Calculated properties

With PBEsol, we obtain for a sheet of HfTaSe2Te2 (uniaxial ε = +4% along the shortest lattice translation) (remark: doubtful) a work function of 4.46 eV.
With PBE, we obtain for a sheet of NbW2S6 (uniaxially strained by +2.4% along a shortest lattice vector, transverse dimensions unchanged) a work function of 5.86 eV.
Calculations on a sheet of Si with HSEsol (remark: doubtful) yield a work function of 4.70 eV.
Calculations on a sheet of SbVN2Cl2 (both in-plane lattice constants changed by -1.6%) with PBEsol (remark: doubtful) yield a work function of 5.66 eV.
Calculations on a sheet of TiSSe with PBE yield a work function of 5.53 eV.
Calculations on a sheet of MoReS4 with PBEsol yield a work function of 4.52 eV.
Calculations on a sheet of HfSeTe with PBEsol yield a work function of 4.82 eV.
Calculations on a sheet of GeGa2Te4 with HSEsol (remark: doubtful: this k-mesh is coarse for a metal) yield a work function of 5.03 eV.
Calculations on a sheet of TiGePTe2 (both in-plane lattice constants changed by -1%) with PBEsol (remark: doubtful) yield a work function of 4.86 eV.
With PBEsol, we obtain for a sheet of CoCrS2Br2 (both in-plane lattice constants changed by -1.6%) (remark: doubtful) a work function of 5.43 eV.
Calculations on a sheet of Mo3Nb2VS12 (both in-plane lattice constants changed by -1.5%) with PBE yield a work function of 5.97 eV.
With PBE, we obtain for a sheet of PbGeS2Se2 (both in-plane lattice constants changed by +0.8%) a work function of 5.94 eV.
With PBE, we obtain for a sheet of LuNbSe4 (+1.5% uniaxial strain in its plane, at right angles to a shortest lattice vector) a work function of 5.72 eV.
Calculations on a sheet of VOCl (both in-plane lattice constants changed by +2%) with PBEsol yield a work function of 5.35 eV.
With PBE, we obtain for a sheet of VSe2 (uniaxial ε = +3% along the shortest lattice translation) a work function of 5.03 eV.
With PBE, we obtain for a sheet of HfSnSe2S2 (+1.6% uniaxial strain in its plane, at right angles to a shortest lattice vector) (remark: doubtful) a work function of 6.01 eV.
With PBEsol, we obtain for a sheet of Ca2CuO2Br2 (both in-plane lattice constants changed by +1.6%) a work function of 5.61 eV.
Calculations on a sheet of Hf2VSe6 with WC yield a work function of 5.53 eV.
With rSCAN, we obtain for a sheet of Ni2SeTe (+1.2% uniaxial strain along a shortest lattice vector) (remark: doubtful) a work function of 5.08 eV.
With LDA, we obtain for a sheet of Ga2SeTe2 a work function of 5.26 eV.
With PBEsol, we obtain for a sheet of MoReSe4 (constrained to the MoReS4 lattice) a work function of 4.24 eV.
Calculations on a sheet of ZrSnSe4 with PBEsol yield a work function of 5.73 eV.
Calculations on a sheet of Ti2Si2S4TeSe3 with rSCAN (remark: doubtful) yield a work function of 5.49 eV.
With PBE+D3, we obtain for a sheet of Bi2TeI2 a work function of 4.48 eV.